Simulation summary

Formula  System  Functional  Shortest nonbonded distance from adsorbate Si to surface C [Å]  Largest change in Si-H bond length on adsorption [Å]
SiH4 adsorbed on graphite(0001)  coverage 0.77 per nm², intact  r²SCAN+rVV10  3.43  0.003